Computed values

## CsKHfS3 (C2/c, monoclinic)
r2SCAN+rVV10 shifted to the HSE06 gap results
optical absorption edge at 1 μm⁻¹ (direct transitions only): 3.35 eV
calculated excess of the optical onset over the energy gap: 0.14 eV
optical absorption edge at 10 μm⁻¹ (direct transitions only): 3.71 eV
direct contribution to the absorption coefficient at 589 nm: 0.00 per μm
photovoltaic efficiency limit of a 0.5 μm film from direct optical transitions: 1.9 %

## NaLiAl2Te4 (I-4, tetragonal)
r2SCAN+rVV10 shifted to the HSE06 gap results
optical absorption edge at 1 μm⁻¹ (direct transitions only): 3.49 eV
calculated excess of the optical onset over the energy gap: 0.27 eV
optical absorption edge at 10 μm⁻¹ (direct transitions only): 3.68 eV
direct contribution to the absorption coefficient at 589 nm: 0.00 per μm
photovoltaic efficiency limit of a 0.5 μm film from direct optical transitions: 1.3 %

## MnF4 (Cmce, orthorhombic)
r2SCAN+U+rVV10 shifted to the HSE06 gap results
optical absorption edge at 1 μm⁻¹ (direct transitions only): 3.18 eV
calculated excess of the optical onset over the energy gap: 0.22 eV
optical absorption edge at 10 μm⁻¹ (direct transitions only): 4.11 eV
direct contribution to the absorption coefficient at 589 nm: 0.00 per μm
photovoltaic efficiency limit of a 0.5 μm film from direct optical transitions: 2.7 %

## Mg2FeO3 (P-1, triclinic)
r2SCAN+U shifted to the HSE06 gap results
optical absorption edge at 1 μm⁻¹ (direct transitions only): 3.81 eV
calculated excess of the optical onset over the energy gap: 0.62 eV
optical absorption edge at 10 μm⁻¹ (direct transitions only): 3.87 eV
direct contribution to the absorption coefficient at 589 nm: 0.00 per μm
photovoltaic efficiency limit of a 0.5 μm film from direct optical transitions: 0.4 %

## C16H14Cl2CuN4S2 (P21/c)
r2SCAN+rVV10 shifted to the HSE06 gap results
optical absorption edge at 1 μm⁻¹ (direct transitions only): 3.39 eV
calculated excess of the optical onset over the energy gap: 0.34 eV
optical absorption edge at 10 μm⁻¹ (direct transitions only): 4.54 eV
direct contribution to the absorption coefficient at 589 nm: 0.00 per μm
photovoltaic efficiency limit of a 0.5 μm film from direct optical transitions: 2.0 %

## NaIn2NpBr6 (R3, rhombohedral)
r2SCAN+rVV10 shifted to the HSE06 gap results
optical absorption edge at 1 μm⁻¹ (direct transitions only): 4.45 eV
calculated excess of the optical onset over the energy gap: 0.85 eV
optical absorption edge at 10 μm⁻¹ (direct transitions only): 4.81 eV
direct contribution to the absorption coefficient at 589 nm: 0.00 per μm
photovoltaic efficiency limit of a 0.5 μm film from direct optical transitions: 0.2 %

## Cs3Rb(TeO3)2 (P-3m1, trigonal)
r2SCAN+rVV10 shifted to the HSE06 gap results
optical absorption edge at 1 μm⁻¹ (direct transitions only): 4.81 eV
calculated excess of the optical onset over the energy gap: 0.16 eV
optical absorption edge at 10 μm⁻¹ (direct transitions only): 4.85 eV
direct contribution to the absorption coefficient at 589 nm: 0.00 per μm
photovoltaic efficiency limit of a 0.5 μm film from direct optical transitions: 0.0 %

## NaCuTiO3 (Pnma, orthorhombic)
r2SCAN shifted to the HSE06 gap results
optical absorption edge at 1 μm⁻¹ (direct transitions only): 3.26 eV
calculated excess of the optical onset over the energy gap: 0.32 eV
optical absorption edge at 10 μm⁻¹ (direct transitions only): 3.59 eV
direct contribution to the absorption coefficient at 589 nm: 0.00 per μm
photovoltaic efficiency limit of a 0.5 μm film from direct optical transitions: 2.3 %

## Cs2CuAl3F12 (R-3m, rhombohedral)
r2SCAN shifted to the HSE06 gap results
optical absorption edge at 1 μm⁻¹ (direct transitions only): 5.82 eV
calculated excess of the optical onset over the energy gap: 2.02 eV
optical absorption edge at 10 μm⁻¹ (direct transitions only): 10.18 eV
direct contribution to the absorption coefficient at 589 nm: 0.00 per μm
photovoltaic efficiency limit of a 0.5 μm film from direct optical transitions: 0.0 %

## RbK2AgF4 (Cmcm, orthorhombic)
r2SCAN shifted to the HSE06 gap results
optical absorption edge at 1 μm⁻¹ (direct transitions only): 4.93 eV
calculated excess of the optical onset over the energy gap: 0.36 eV
optical absorption edge at 10 μm⁻¹ (direct transitions only): 8.16 eV
direct contribution to the absorption coefficient at 589 nm: 0.00 per μm
photovoltaic efficiency limit of a 0.5 μm film from direct optical transitions: 0.0 %

## C4H7BF2N2O2 (P21/c, monoclinic)
r2SCAN+rVV10 shifted to the HSE06 gap results
optical absorption edge at 1 μm⁻¹ (direct transitions only): 4.31 eV
calculated excess of the optical onset over the energy gap: 0.02 eV
optical absorption edge at 10 μm⁻¹ (direct transitions only): 4.42 eV
direct contribution to the absorption coefficient at 589 nm: 0.00 per μm
photovoltaic efficiency limit of a 0.5 μm film from direct optical transitions: 0.0 %

## Rb2InGaF6 (R-3, rhombohedral)
r2SCAN shifted to the HSE06 gap results
optical absorption edge at 1 μm⁻¹ (direct transitions only): 4.91 eV
calculated excess of the optical onset over the energy gap: 0.33 eV
optical absorption edge at 10 μm⁻¹ (direct transitions only): 4.98 eV
direct contribution to the absorption coefficient at 589 nm: 0.00 per μm
photovoltaic efficiency limit of a 0.5 μm film from direct optical transitions: 0.0 %